Computed values

Calculations on a Co_Zn center in Au2SnSrZn in I-4m2 (1 out of 5) with r²SCAN yield a ΔE_sub of 1.2 eV.

With PBEsol, we obtain for a Cu_Au center (8-fold site) in Al2Au3Sr3 in P21/m (1 out of 12) a ΔE_sub of 1.6 eV.

Calculations on a Ta_Hf center in HfNbZn2 in P4/mmm (1 out of 8) with optB88-vdW (remark: doubtful: it includes the strain energy of another functional's geometry) yield a ΔE_sub of 0.4 eV.

Calculations on Mn substituting for Cu in CuCdAlTe3 in Cm (1 in 6) with r²SCAN (remark: doubtful) yield a ΔE_sub of 0.3 eV.